{"compound": "O(2×1)/Mo(110) with threefold-hollow adsorption at θ_O = 0.5", "system": "surface Mo atom (bonded to 2 O and 10 Mo, and to O of the adsorbate; 1.1 Å below the adsorbate-free surface's top heavy atom) beside intact adsorbed acetone, coverage 0.89 per nm²", "method": "RPBE ΔSCF on r2SCAN+rVV10 geometries", "core-level Mo 3d5/2 binding energy (from the Fermi level, calibrated to one measured line) [eV]": 228.35, "core-level Mo 3d5/2 binding-energy shift (relative to the substrate's own line) [eV]": 0.45}